Task: estimate the r2SCAN result for an O atom (of a hydroxyl; neighbours Ga at 2.00 Å (which has 5 O), In at 2.16 Å (5 O); H at 0.974 Å; 0.97 Å from the defect) at interstitial H (charge -1; as a hydroxyl; nearest metals Ga at 2.5 Å, Ga at 2.7 Å, In at 2.7 Å, Ga at 3.3 Å and Zn at 3.3 Å) in amorphous InGaZnO4 of low density (5.24 g/cm³) (remark: not checked against measurements; a learned potential made the glass; metals trap two of the electrons, and in HSE06 such forms are almost never as stable as charge +1; includes a lasting rearrangement of the glass; without the cell's charged background, about 0.2 eV higher per unit of positive charge; with the core hole its sign may differ).
Answer: initial-state O 1s core-level shift (CLS) from the mean O binding energy in the defect-free film -0.24 eV and O 1s binding energy shift without final-state effects, relative to the same atom in the absence of the defect -0.13 eV